Crystal, System, Theory, Remark, "Solution energy E_sol of La from hexagonal La2O3, with release of monoclinic HfO2 [eV per La]", Change in the vacuum level difference across the slab relative to the undoped slab (surface closer to the dopants minus surface farther away) [eV]
antipolar Pbca HfO2 (001) slab in vacuum (6 cation layers), "La one cation layer below the outermost, 2 La-for-Hf substitution and 1 missing O per 52 Å² cell, nothing adsorbed, axes of the 10.0 × 5.2 × 5.0 Å cell", PBEsol on r2SCAN+rVV10 geometries, not checked against measurements; includes a lasting rearrangement of the host, 0.203, -0.49